Simulation summary

| Formula | Symmetry | Case | Method | Result | measured |
|---|---|---|---|---|---|
| SrReRhSi2 | #129 | - | r2SCAN | ρ_calc 7.92 g/cm^3; atomization energy per atom 5.43 eV/atom; DOS at E_F 0.626 per eV per atom | - |
| BaGaSiH | #156 | - | r2SCAN | ρ_calc 4.72 g/cm^3; formation energy ΔE_cp relative to the most competing phases -10 meV/atom | - |
| LaB2N3 | #8 | - | r2SCAN | ρ_calc 4.93 g/cm^3; atomization energy per atom 6.60 eV/atom | - |
| Lu2IrPt | #225 | - | PBE | ρ_calc 15.62 g/cm^3; atomization energy per atom 6.35 eV/atom; DOS at E_F 0.50 per eV per atom | - |
| CsAg2F7 | C2/c | - | r2SCAN | ρ_calc 4.51 g/cm^3; formation energy ΔE_cp relative to the most competing phases -5 meV/atom; atomization energy per atom 2.89 eV/atom | - |
| Rb2TlAuS2 | C2/c | - | PBEsol | ρ_calc 5.43 g/cm^3 | - |
| Ga2AlS3Cl3 | #1 | - | PBE | ρ_calc 2.36 g/cm^3; formation energy ΔE_cp relative to the most competing phases 22 meV/atom; atomization energy per atom 3.50 eV/atom | - |
| U3CS | #8 | - | r2SCAN | ρ_calc 13.71 g/cm^3; atomization energy per atom 6.14 eV/atom; DOS at E_F 1.025 per eV per atom | - |
| K4Mn2SiAs4 | #121 | - | r²SCAN+rVV10 | ρ_calc 3.38 g/cm^3; formation energy ΔE_cp relative to the most competing phases 84 meV/atom; atomization energy per atom 3.07 eV/atom | - |
| NaTlS2 | #122 | - | PBEsol | ρ_calc 4.38 g/cm^3 | - |
| RbFe3O5 | #2 | - | r2SCAN | ρ_calc 4.96 g/cm^3; formation energy ΔE_cp relative to the most competing phases 109 meV/atom; atomization energy per atom 4.84 eV/atom | - |
| Sr2NH | R-3m | - | r²SCAN+rVV10 | ρ_calc 4.05 g/cm^3; atomization energy per atom 3.56 eV/atom | - |
| Y2Zr3Si4 | P21/c | - | r2SCAN | ρ_calc 5.15 g/cm^3; formation energy ΔE_cp relative to the most competing phases -27 meV/atom; atomization energy per atom 5.83 eV/atom; DOS at E_F 0.61 per eV per atom | - |
| ScSiS3 | R-3 | no spin | PBE | ρ_calc 2.27 g/cm^3; atomization energy per atom 4.80 eV/atom | - |
| Cr3ReB2 | #43 | spin-unpolarized | r2SCAN | ρ_calc 10.23 g/cm^3; atomization energy per atom 5.32 eV/atom; DOS at E_F 0.697 per eV per atom | - |
| CaLuMn4Si4 | #123 | - | r2SCAN | ρ_calc 5.43 g/cm^3; atomization energy per atom 4.33 eV/atom; DOS at E_F 0.55 per eV per atom | - |
| ScMg2Cu | P4/nmm | - | r2SCAN | ρ_calc 3.41 g/cm^3; formation energy ΔE_cp relative to the most competing phases 25 meV/atom; atomization energy per atom 2.96 eV/atom; DOS at E_F 0.56 per eV per atom | - |
| Sc2ZnSi2 | #127 | - | r2SCAN | ρ_calc 4.09 g/cm^3; atomization energy per atom 4.48 eV/atom; DOS at E_F 0.24 per eV per atom | - |
| CaBe2Si2 | #139 | - | r2SCAN | ρ_calc 2.52 g/cm^3; atomization energy per atom 4.06 eV/atom; DOS at E_F 0.19 per eV per atom | - |
| LiSrVO4 | #82 | - | r2SCAN | ρ_calc 3.63 g/cm^3; formation energy ΔE_cp relative to the most competing phases 37 meV/atom; atomization energy per atom 5.64 eV/atom | - |
| Li2SnO3 | #12 | - | r2SCAN | ρ_calc 5.03 g/cm^3; atomization energy per atom 4.55 eV/atom | Li2SnO3 (β, C2/c): density 4.98 g/cm³ (single crystal, X-ray density, X-ray diffraction) |
| La2CrO6 | C2/c | - | r2SCAN | ρ_calc 5.51 g/cm^3; formation energy ΔE_cp relative to the most competing phases -101 meV/atom; atomization energy per atom 6.19 eV/atom | - |
| Rh4SbTe7 | #156 | - | optB86b-vdW | ρ_calc 8.23 g/cm^3; formation energy ΔE_cp relative to the most competing phases 72 meV/atom; DOS at E_F 0.52 per eV per atom | - |
| KCu4SnSe4 | P4/mmm | - | r2SCAN | ρ_calc 5.92 g/cm^3; formation energy ΔE_cp relative to the most competing phases 85 meV/atom; atomization energy per atom 3.38 eV/atom; DOS at E_F 0.49 per eV per atom | - |
| V2O5 | #43 | - | r2SCAN | ρ_calc 2.37 g/cm^3; atomization energy per atom 5.79 eV/atom | V2O5 (orthorhombic, Pmmn): cohesive energy 3802 kJ/mol (atomization energy at 0 K); V2O5 (shcherbinaite, Pmmn): density 3.36 g/cm³ (synthetic) |
| Na6MnSe4 | #186 | - | r²SCAN+rVV10 | ρ_calc 3.15 g/cm^3; formation energy ΔE_cp relative to the most competing phases -1 meV/atom; atomization energy per atom 3.13 eV/atom | - |
| MnFeGaGe2 | #156 | - | r2SCAN | ρ_calc 7.12 g/cm^3; atomization energy per atom 3.71 eV/atom; DOS at E_F 0.292 per eV per atom | - |
| Ti3ZnGa4Al2 | Cmmm | - | r2SCAN | ρ_calc 5.89 g/cm^3; formation energy ΔE_cp relative to the most competing phases 12 meV/atom; atomization energy per atom 3.85 eV/atom; DOS at E_F 0.39 per eV per atom | - |
| Sc2Se3 | Fddd | - | r²SCAN+rVV10 | ρ_calc 4.55 g/cm^3; formation energy ΔE_cp relative to the most competing phases -99 meV/atom; atomization energy per atom 5.28 eV/atom | density 4.55 g/cm³ (Sc2S3 type, orthorhombic, 298 K), cohesive energy 4.91 eV per atom (heats of formation) |
| MoSiN2 | #122 | spin-unpolarized | r²SCANh | ρ_calc 5.96 g/cm^3 | - |
| TiVMoB7 | #166 | - | r2SCAN | ρ_calc 5.44 g/cm^3; formation energy ΔE_cp relative to the most competing phases 16 meV/atom; DOS at E_F 0.25 per eV per atom | - |
| LaMgIrSi2 | #139 | - | PBE | ρ_calc 6.80 g/cm^3; formation energy ΔE_cp relative to the most competing phases 14 meV/atom; atomization energy per atom 5.21 eV/atom; DOS at E_F 0.43 per eV per atom | - |